{"compound": "In3GaNAs3", "space_group": "R3m", "system": "under an applied pressure of 8 GPa", "method": "SCAN+rVV10", "density of electronic states g(E) within roughly 0.2 eV on either side of the Fermi level [states/eV per atom]": 0.116}
{"compound": "Pd8AuGe2", "space_group": "C2/m", "system": "+3% biaxial strain in the (001) plane, other dimensions held", "method": "DFT-r2SCAN", "remark": "doubtful: two programs disagree under PBEsol", "E_strain [meV atom⁻¹]": 24.57}